Computed values

tetragonal Sc₂AlN₃ (#139), +1.5% [001] uniaxial strain | DFT-PBEsol | average volume per atom 10 Å3/atom